a Ge dangling bond (backed by two Si and one Ge) near the interface of SiO2 on relaxed Si0.5Ge0.5(001) (0.9 Å into the Si0.5Ge0.5 from interface 1, total charge 0, reaction: Ge• + HCl → Ge-Cl + H) was studied in HISS (remark: one path at one site in one model; the released atom ends up bonded, not free; an end point may not be fully relaxed; the path dips below its start; not checked against measurements), where its formation energy of the initial state from the neutral dangling bond and gas-phase HCl equals 0.99 eV.